Calculated properties

formula  case  method  result
gaseous TiCl4(thf)  name: tetrachloro(tetrahydrofuran)titanium  ωB97X-D3(BJ)  shortest Ti–Cl bond length (central atom to ligand) 2.187 Å; maximum Ti–Cl distance (central atom to ligand) 2.212 Å; r(Ti-O) 2.208 Å; Cl-Ti-Cl bond angle (min.) 96 degrees; largest chlorine–titanium–chlorine bond angle 119 degrees; Cl-Ti-O bond angle (min.) 83 degrees
gaseous TiCl4(py)⁺  doublet, cation of: tetrachloro(pyridine)titanium  ωB97X-D3(BJ)  shortest Ti–Cl bond length (central atom to ligand) 2.128 Å; maximum Ti–Cl distance (central atom to ligand) 2.328 Å; r(Ti-N) 2.110 Å; Cl-Ti-Cl bond angle (min.) 65 degrees; largest chlorine–titanium–chlorine bond angle 126 degrees; Cl-Ti-N bond angle (min.) 83 degrees